compound & space group & functional & absorption of a small sphere in water (400 to 700 nm) [μm²/μm³] & absorption of a small sphere in water (700 to 1350 nm) [μm²/μm³] \\
\hline
Y8AuTe4Se3 & R-3m & r²SCAN+rVV10 & 23 & 12 \\